{"formula": "FeGa2Se4", "sg": "P-3m1", "xc": "r2SCAN+rVV10", "cutoff MFP giving half of the total lattice thermal conductivity at room temperature by the BTE with the r2SCAN meta-GGA [nm]": 19.9, "four-phonon scattering fraction for heat-carrying modes at room temperature from the Boltzmann transport equation with r2SCAN [%]": 11.5}
{"formula": "K2GeSe3", "sg": "P-1", "xc": "r2SCAN", "Debye velocity v_D [km s⁻¹]": 1.65, "maximum sound velocity over all directions [km s⁻¹]": 3.40, "minimum acoustic velocity v_min over all propagation directions [km s⁻¹]": 1.18, "polycrystalline acoustic impedance [MRayl]": 9.3, "κ_min (Cahill, 300 K) [W m-1 K-1]": 0.31}
{"formula": "Ca2Ge3O8", "sg": "C2/m", "xc": "r2SCAN", "LTC in the direction of easiest heat flow at room temperature from the phonon Boltzmann equation at the r2SCAN level [W m-1 K-1]": 10.13}
{"formula": "ordered Na0.5Li0.5O", "sg": "P63/mmc", "xc": "r2SCANh", "E_f [eV atom⁻¹]": -1.39}
{"formula": "aluminum tantalate", "sg": "Pbcn", "xc": "HSE06", "largest principal value of the lattice thermal conductivity tensor at room temperature (HSE06, phonon BTE) [W m-1 K-1]": 13.85}
{"formula": "W2C", "sg": "P-31m", "case": "wavelength: 633, thickness: 10", "xc": "PBEsol", "spectrally averaged (400–700 nm) volume-normalised absorption of a small nanosphere in water [μm² per μm³]": 11.8, "spectrally averaged (700–1350 nm) volume-normalised absorption of a small nanosphere in water [μm² per μm³]": 5.0, "average interband ε_2 from 800 to 2500 nm": 48.6}
{"formula": "calcium pyroantimonate", "sg": "Imma", "xc": "r2SCAN", "total magnetic moment per atom [Bohr magnetons per atom]": 0.00}
{"formula": "CsHoTe2", "sg": "P63/mmc", "case": "(10-11) surface", "xc": "r2SCAN+rVV10", "surface energy σ [J m⁻²]": 0.50}
{"formula": "MgGe(BO3)2", "sg": "R-3", "xc": "an independent-particle absorption spectrum (r2SCAN, shifted to HSE06's gap)", "computed energy of the absorption threshold above the fundamental gap [eV]": 0.15, "birefringence (λ = 589 nm)": 0.083, "optical constant n at 589 nm": 1.75}
{"formula": "double perovskite Ca2FeWO6", "sg": "P21/c", "xc": "r2SCAN+U", "atomic volume [Å^3/atom]": 11.8}
{"formula": "Mg3Al2Si3O12", "sg": "Ia-3d", "xc": "r2SCAN", "total magnetic moment per atom [Bohr magnetons per atom]": 0.00}
{"formula": "Nb2B3", "sg": "Cmcm", "xc": "r2SCAN, from the optical spectrum", "plasma frequency of the conduction electrons [eV]": 5.66}
{"formula": "In6IrO12", "sg": "R-3", "xc": "r2SCAN", "computed Kane energy at the minimum direct band gap [eV]": 0.00}
{"formula": "(021)-oriented ZrTi2O surface", "sg": "Cc", "xc": "r2SCAN", "surface energy σ [J m⁻²]": 1.90}
{"formula": "Hf3SnO8", "sg": "P1", "xc": "r2SCANh", "remark": "without LO-TO splitting", "highest optical phonon frequency at Γ [cm⁻¹]": 781}
{"formula": "Ti3GeN2", "sg": "P63/mmc", "xc": "phonons alone in r2SCAN, at 300 K", "r2SCAN electron mean free path at room temperature, including any spin-orbit correction [nm]": 3.8, "r2SCAN electron-phonon resistivity at room temperature, SOC-corrected where applicable [μΩ-cm]": 42.43}
{"formula": "YBiO3", "sg": "R3c", "xc": "the Bethe-Salpeter equation (on r2SCAN's bands)", "S_1 exciton binding energy (BSE) [eV]": 0.434, "exciton singlet–triplet splitting [meV]": 183.6, "oscillator strength f of the lowest-energy bright exciton, maximized over light polarization [per nm³]": 8.7, "total oscillator strength of the lowest bright exciton [per nm³]": 5.80, "energy difference ΔE between the first non-dark singlet state and the lowest singlet state [meV]": 0.000, "energy separation from S_1 to the first bright excitonic state [meV]": 0.000}
{"formula": "Ra2MnTiO5", "sg": "Ima2", "xc": "r2SCAN+U", "shear modulus of elasticity [GPa]": 47, "Young's modulus (Y) [GPa]": 118}
{"formula": "Rh2TeO6", "sg": "Pnnm", "xc": "r2SCANh", "atomic volume [Å^3/atom]": 10.7}
{"formula": "double perovskite Sr2ErNbO6", "xc": "HSE06", "remark": "4f levels left out", "computed energy band gap [eV]": 4.89}
{"formula": "MgZr3Zn4", "sg": "I4/mmm", "xc": "isotropic Eliashberg theory in r2SCAN", "superconducting transition temperature from isotropic Eliashberg theory [K]": 0.0}
{"formula": "palladium triphosphide", "sg": "Im-3", "xc": "phonons alone in r2SCAN, at 300 K", "r2SCAN electron mean free path at room temperature, including any spin-orbit correction [nm]": 3.3, "intrinsic (phonon-limited) resistivity ρ at room temperature [μΩ-cm]": 92.11}
{"formula": "NaLaSe4", "sg": "P4/nbm", "xc": "perturbation theory (r2SCAN)", "ε_∞ used in AMSET": 7.1}
{"formula": "Hf3Tc2Tl", "sg": "P4/mmm", "xc": "r2SCAN", "atomic volume [Å^3/atom]": 18.9}
{"formula": "CaSn2P2", "sg": "P63/mmc", "xc": "G₀W₀@r2SCAN", "G0W0 onset of fast impact ionisation for electrons [eV]": 4.59, "computed G₀W₀ QP energy gap taken as input to the ionization rates [eV]": 1.02, "G_0W_0 lifetime τ_e at E − E_CBM = 15 eV [fs]": 0.37}
{"formula": "MgNiTe2", "sg": "P-3m1", "xc": "r2SCAN", "highest magnetic moment on any atom [μ_B]": 1.21, "volume magnetization μ_0M [T]": 0.00, "energy gain of the FM state over the most stable alternative spin configuration [meV per magnetic atom]": -71}
{"formula": "Sr2Ga2O5", "sg": "Pbca", "xc": "r2SCANh", "electronic contribution to the dielectric constant": 3.23, "lowest zone-center optical phonon frequency [cm⁻¹]": 54, "highest optical phonon frequency for q → 0 including the nonanalytic term [cm⁻¹]": 769}
{"formula": "CaRuRhSi2", "sg": "I-4m2", "xc": "r2SCAN, quasi-harmonic to first order", "mean linear thermal expansion coefficient at room temperature from r2SCAN [ppm/K]": 8.3, "linear thermal expansivity α averaged from 300 K to 1000 K using the r2SCAN meta-GGA [ppm/K]": 9.0, "average Grüneisen parameter at room temperature (r2SCAN)": 1.37, "thermal pressure coefficient αK_T at room temperature calculated with r²SCAN [MPa/K]": 3.02, "r2SCAN a-axis CTE at room temperature [ppm/K]": 6.2, "r2SCAN b-axis CTE at room temperature [ppm/K]": 6.2}
{"formula": "CuSn2As3", "sg": "Cc", "case": "gap: HSE06, wavelength: 248, period: 100, width: 30, height: 150", "xc": "PBEsol, with independent particles", "real part of the film's complex refractive index at 248 nm": 1.66, "extinction coefficient k of the film at 248 nm": 2.76}
{"formula": "Bi2CuFeO6", "sg": "R3", "case": "temperature: 300", "xc": "Boltzmann equation in PET-OMat, on a structure that the potential relaxed and DFT didn't", "avg. phonon linewidth/frequency (300 K, BTE, ML potential) [%]": 4.74, "MLIP-BTE fraction of phonon thermal conductivity arising from intermode tunneling at room temperature [%]": 15.51, "relative contribution of four-phonon processes to the scattering of heat-carrying modes at room temperature, from the Boltzmann transport equation with a machine-learned potential [%]": 6.3, "phonon mean free path at which the normalized cumulative κ_L reaches 0.5 (BTE with an MLFF, T = 300 K) [nm]": 34.4}
{"formula": "SrMg5Al2", "sg": "Immm", "xc": "r2SCAN", "ρ [g cm⁻³]": 2.17, "decomposition energy (negative if stable) [meV per atom]": 34, "density of states at the Fermi level [per eV per atom]": 0.37}
{"formula": "KGaO2", "sg": "Ima2", "xc": "HSE06", "computed minimum direct band gap [eV]": 4.67}